Simulation summary

compound	space group	theory	average volume per atom [A^3/atom]
Fe₂PtCoNi₅	Cm	MACE-MPA-0 (machine-learned potential)	12
Li₄Be₂SnGe	P4̄m2	TM	13